{"formula": "MnSe", "sg": "R-3m", "xc": "sX-LDA", "net magnetization [Bohr magnetons per atom]": 0.0}